Simulation summary

V_Ga near the interface of Si3N4 on polar Al0.25Ga0.75N surfaces (interface 1, metal-polar (0001) surface of Al0.25Ga0.75N adjoining Si3N4: site 5.8 Å within Al0.25Ga0.75N, bonded to 4 N) was studied in TASK (remark: one site in one model; shallow levels aren't counted; the defect moves or rebonds away from this site), where its stable charge state at the VBM of Al0.25Ga0.75N equals 3 e and its stable defect charge state at E_F = E_C of Al0.25Ga0.75N equals -3 e.
Within TASK, a near-interface Ga dangling bond (three N neighbours) with an extra O, SiO2 on polar-face Al0.25Ga0.75N (depth 0.6 Å in Al0.25Ga0.75N from interface 1 between metal-polar (0001) Al0.25Ga0.75N and SiO2) (remark: one site in one model; shallow levels aren't counted; a lower structure may be missing; the passivant also bonds to other atoms; the passivant doesn't stay bonded at the defect; the defect moves or rebonds away from this site) is found to have a stable charge state at the VBM of Al0.25Ga0.75N of 1 e and a stable defect charge state at E_F = E_C of Al0.25Ga0.75N of -1 e.